HfSi<sub>2</sub>/α-Ga<sub>2</sub>O<sub>3</sub> (0001)
functional: r2SCAN with HSE06 band edges
remark: this method failed its lab check
Φ<sub>Bn</sub>: -0.10 eV
Φ<sub>Bp</sub>: 4.72 eV